Computed values

We ran TPSS on HfZrTi2O8 (C2/m) and found that its calculated minimum direct band gap is 2.291 eV.